[HSEsol] monoclinic HfO2, Pb substituting for Hf, in its lowest form at each charge (remark: not checked against measurements): ε(0/2−) − E_v = 3.33 eV, pressure coefficient of the (0/-2) charge transition level with respect to the valence band edge = 44 meV/GPa, shift per unit pressure of the (0/-2) trap depth measured from the conduction band edge, E_C − E_T = -33 meV/GPa